DFT-r2SCAN gives a (213̄1) slab of Hg (space group R3̄m) (remark: perhaps lowered by a distortion) a surface energy per unit area of 0.28 J m-2.